DFT results

* Sc3AsS2 (Immm): r2SCAN elongation of the equilibrium shape 1.02, flatness of the equilibrium shape 1.001, mean surface energy of the equilibrium shape 0.65 J/m², formation energy of a 5 nm particle -1.841 eV per atom, sphericity of the equilibrium shape 0.81
* NdPt3Al2 (P6/mmm), (11-21) surface: r2SCAN work function 4.2 eV
* KCd2Sb2(105) (I4/mmm): r2SCAN+rVV10 surface energy 0.4 J/m²
* CrTi2O6(11-22) (P-31m): PBEsol work function 5.5 eV
* Ca2Pd9As3 (C2/c): revTPSS formation energy -0.6 eV per atom
* Gd12Ta3AsO28 (C2/m): HSE06 calculated band gap with spin-orbit coupling 5.03 eV
* MgCu5Ga7 (Imm2): r2SCAN formation energy -0.1 eV per atom
* CsTbW2O8 (C2/c), neutral W vacancy: r2SCAN (remark: 4f moments left out) change of the net moment by a vacancy 0.00 μB